Simulation summary

crystal, symmetry, method, refractive index at 589 nm in a direction 24° from the a axis, RI at 589 nm (vibration direction 27° from b), 589 nm refractive index for polarization 10° off the c-axis
PdTeI2, P-1, r2SCAN+rVV10 shifted to the HSE06 gap, 3.66, 4.32, 4.98